First-principles data

r2SCAN meta-GGA gives an O atom (bonded to 2 In and 1 Ga; 2.86 Å from the defect) at an O vacancy with one H 2.8 Å away (charge -1; as H on metal; the missing O was bonded to 2 Ga and 2 Zn; the metals nearest to the vacant site are Ga at 1.5 Å, Ga at 1.6 Å, Zn at 2.5 Å, Zn at 2.8 Å and Ga at 3.6 Å) in reduced-density amorphous InGaZnO4 (ρ = 5.24 g cm⁻³) (remark: not checked against measurements; a learned potential made the glass; metals trap two of the electrons, and in HSE06 such forms are almost never as stable as charge +1; without the cell's charged background, about 0.2 eV higher per unit of positive charge; with the core hole its sign may differ) an initial-state O 1s core-level shift (CLS) from the mean O binding energy in the defect-free film of -0.28 eV and an initial-state ΔBE(O 1s) vs. the same atom without the defect of -0.24 eV. B2GP-PLYP-D3(BJ)//ωB97X-D3(BJ) gives the gas-phase dissociative electron attachment e⁻ + SbCl2(OiPr) → SbCl(OiPr)⁻ + Cl (remark: not checked against measurements) a reaction threshold energy from thermochemistry at 0 K of 2.05 eV. HSE06 hybrid DFT gives the (Y_Hf + Sc_Hf) complex in monoclinic HfO2 (charge -1, spin 1/2, about C1 symmetry, nucleus: O with 2 Hf at 2.03 to 2.12 Å and 1 Sc at 2.06 Å, 2.8 Å from the atom with the most spin) (remark: this charge is never the stable one) an isotropic part of the ¹⁷O hyperfine tensor of -7.70 MHz, an anisotropic ¹⁷O hyperfine coupling constant b (A∥ = a + 2b) of -7.64 MHz, a quadrupolar coupling constant χ of oxygen-17 of -0.91 MHz, a quadrupolar asymmetry parameter η_Q of 0.75, a net spin within the atom's Voronoi cell of 0.043 electrons and a PAW-sphere s spin population of the atom of 0.001 electrons. r2SCAN-D4/SMD//B3LYP-D4 gives Si–Ge oxidation by HO2⁻(aq) in SiGe modeled as the SiF3-Ge(GeH3)3 cluster (stepwise oxidation mechanism, 3 additional explicit waters, etchant concentration 1 mol/L) (remark: this method missed its lab check; another path, with a much lower barrier, may be taken instead; ωB97M-V's barriers for Ge and SiGe are far above those from measured etch rates) a Gibbs free energy barrier at 25 °C (largest rise from the reactants or any preceding minimum) of 23.3 kJ/mol and a log10 of the Eyring rate constant per bond (s⁻¹) at 25 °C and 1 M etchant of 8.7. HSE06 hybrid DFT predicts that Al on Si's site next to B on Si's site in β-Si3N4 (P63/m) (charge -1, spin 1/2, about Cs symmetry) has a spin population summed over all Al atoms of 0.00 electrons, a spin population summed over all B atoms of -0.01 electrons, a spin population summed over all N atoms of 1.00 electrons and a spin population summed over all Si atoms of 0.01 electrons. r2SCAN+rVV10//rev-vdW-DF2 gives SiH2Cl2* → SiH2Cl* + Cl* on Si-terminated PtSi(011) (b < a < c) with 5.1 F nm⁻² preadsorbed (lateral cell area: 1.58 nm²) (remark: not checked against measurements; the surface itself rearranges; the layer rearranges into a higher form than its reference, and a lower one may exist) a Δ_rE for separately adsorbed species of 0.95 eV. ωB97M-V/C-PCM//B3LYP-D4 predicts that Ta–O bond cleavage in TaO(OH)2-OTaO(OH)2 (a cluster model of Ta2O5) by OH⁻ in aqueous solution (no further explicit waters, etchant at 1 mol/L, hydrolysis) (remark: this method missed its lab check; includes the metal's uptake of water; the metal may hold too few waters; with so few waters the separated reactants lie too high, so the etchant seems too reactive; forms with a further bridge, which can be much lower, were left out) has a ΔG(separated reactants → reactant complex) at 25 °C of -175.3 kJ/mol and a free energy of the product complex with respect to the isolated reactants at 25 °C of -83.5 kJ/mol. HSE06 on r2SCAN geometries gives an O atom (bonded to 3 In; 3.23 Å from the defect) at interstitial H (charge +1; as a hydroxyl; nearest metals Ga at 2.4 Å, Zn at 2.7 Å, In at 2.7 Å, Ga at 2.8 Å and In at 3.2 Å) in amorphous In-Ga-Zn oxide (In:Ga:Zn = 3:2:1) (remark: such values missed their lab check; a learned potential made the glass) a ¹⁷O quadrupolar coupling constant C_Q of 4.78 MHz. PBEsol on HSE06 geometries predicts that N on O's site next to Ti on Hf's site in HfSiO4 (I41/amd) (charge 0, spin 1/2, about Cs symmetry, nucleus: O with 1 Si at 1.63 Å and 2 Hf at 2.11 to 2.28 Å, 2.86 Å from the atom with the most spin, mean of 2 alike) (remark: the sign means little, as η is near 1) has a quadrupolar coupling constant χ of oxygen-17 of 2.50 MHz. optB88-vdW//rev-vdW-DF2 gives the decomposition of surface-bound N2H4 to surface-bound NH2NH and H on Rh(211) with 5.6 coadsorbed Cl atoms per nm² (A = 1.07 nm²) (remark: the same calculation in rev-vdW-DF2 missed its lab check on clean surfaces' barriers; the layer rearranges into a higher form than its reference, and a lower one may exist) a forward activation barrier from the adsorbed reactant of 1.17 eV, a reverse barrier referenced to the products adsorbed separately of 0.86 eV and an E_TS(covered) − E_TS(clean), both relative to the gas phase of 0.23 eV. B3LYP-D4/C-PCM predicts that Si-Si bond cleavage in SiF3-SiH3 (a cluster model of silicon) by NH2O⁻ in aqueous solution (with 3 extra explicit water molecules and 1 M etchant, via an associative route) (remark: this method missed its lab check) has a ΔG at 25 °C from the lower to the upper of the two points defining the ωB97M-V barrier of 66.4 kJ/mol. ωB97M-V//ωB97X-D3(BJ) predicts that the gas-phase dissociative electron attachment e⁻ + TiPh(OMe)3 → TiPh(OMe)2⁻ + OCH3 (remark: not checked against measurements) has a reaction threshold energy from thermochemistry at 0 K of 3.57 eV. r2SCAN+rVV10 predicts that a free-standing (0001) film of hexagonal La2O3, space group P-3m1, 4 cation layers thick (orientation referred to a 3.9 Å × 3.9 Å × 6.1 Å cell, 2×2 periodic cell, after adsorption of 5 HF per 53 Å² on each face) (remark: not checked against measurements; the film left that phase as it relaxed, and what it became depends on the search; the phase may yet survive in DFT) has an excess stress per surface in the direction of the 7.86 Å cell edge (positive values tensile) of 0.57 N/m, an excess in-plane normal force per unit width per face perpendicular to the 7.86 Å cell edge (positive in tension) of 0.18 N/m and a magnitude of the excess shear force per unit length per face along the 7.86 Å cell edge of 0.33 N/m. r2SCAN meta-GGA predicts that polar orthorhombic (Pca21) Hf0.25Zr0.75O2 with Ba on 3.12% of the cation sites and compensating vacancies on 1.56% of the O sites (stress-free, one quasi-random Zr24Hf7BaO63 cell, uniform polarization reversal with oxygen crossing the cation planes, through Pbcm) (remark: not checked against measurements) has a transition-state energy for polarization switching, relative to the initial polar state of 143.4 meV per formula unit, an energy difference between the reversed and initial states at fixed dopant positions of 0.5 meV per formula unit and a c-axis spontaneous polarization, half the polarization change on switching of 65.0 μC cm⁻². r2SCAN+rVV10 gives one Cl2 molecule in normal-density SiO2 continuous random network generated by bond switching (at rest in the deepest energy well of a single cell, centered 2.88 Å from the closest atom of the undisturbed matrix, with a closest contact of 3.10 Å between Cl and O) (remark: the glass is a bond-switching model) a highest harmonic frequency from the guest-only partial Hessian of 550 cm⁻¹, a harmonic vibrational frequency of the guest's 2nd highest mode with the glass atoms frozen of 130 cm⁻¹, a 3rd highest harmonic frequency from the guest-only partial Hessian of 100 cm⁻¹, a rigid-host harmonic frequency ω of guest mode 4 (in descending order of frequency) of 60 cm⁻¹, a rigid-host harmonic frequency ω of guest mode 5 (in descending order of frequency) of 60 cm⁻¹ and a rigid-host harmonic frequency ω of guest mode 6 (in descending order of frequency) of 40 cm⁻¹. r2SCAN+rVV10 on rev-vdW-DF2 geometries predicts that an ordered monolayer of the alcohol C10H5F17O (R-OH → RO* + H*, R = 1H,1H,2H,2H-perfluorodecyl, H* on a surface anion) on clean β-Ga2O3(010) (molecules packed at 2.91 per nm², 2 to a cell) (remark: this kind of calculation missed its lab check; such changes were mostly too negative) has a vacuum level shift ΔE_vac on coating, excluding band bending of -0.15 eV.